DFT results

InAl3SbAs3 (space group P1) | r2SCAN | formation energy -0.46 eV/atom
Mg4Cu5Zn (space group P4/mmm) | HSE06 (remark: doubtful: it includes the strain energy of another functional's geometry) | formation energy -0.10 eV/atom
InGa3AsSb3 (space group R3m) | r2SCAN+D3(BJ)-ATM | formation energy -0.22 eV/atom
SrNiSnPb2 (space group I4mm) | r2SCAN | formation energy -0.35 eV/atom
Ni7Cu5 (space group Pmm2) | HSE06 (remark: doubtful: it includes the strain energy of another functional's geometry) | formation energy 0.02 eV/atom
V3Ir (space group Fm-3m) | HSE06 (remark: doubtful: it includes the strain energy of another functional's geometry) | formation energy -0.55 eV/atom
ZrSn2SSe5 (space group Cm), two-dimensional (2D) nanosheet, 1-layer | r2SCAN (remark: doubtful: it includes the strain energy of another functional's geometry) | formation energy -0.77 eV/atom
Ti5V3C2N2 (space group Cm) | r2SCAN+rVV10 | formation energy -1.04 eV/atom
VW3B8 (space group P6/mmm) | r2SCAN | formation energy -0.23 eV/atom
Ni3B (trinickel boride) (space group I-4) | r2SCAN+rVV10 | formation energy -0.21 eV/atom [measured: Ni3B (orthorhombic, Pnma): formation enthalpy -88.9 kJ/mol (298 K)]
CaSnS2 (space group P4/nmm) | HSE06 | formation energy -1.33 eV/atom
Sr3Pt4Ge2 (space group C2/m) | PBEsol | formation energy -0.80 eV/atom
HfGeO4 (hafnium germanate) (space group I41/amd) | optB86b-vdW (remark: doubtful: it includes the strain energy of another functional's geometry) | formation energy -2.75 eV/atom
K2PdF3Br (space group Amm2) | PBEsol | formation energy -1.94 eV/atom
Hf3In5 (space group Cmmm) | optB88-vdW (remark: doubtful: it includes the strain energy of another functional's geometry) | formation energy -0.12 eV/atom
CoPSe (cobalt phosphoselenide) (space group Pca21) | MACE-MPA-0 (machine-learned potential) | formation energy -0.45 eV/atom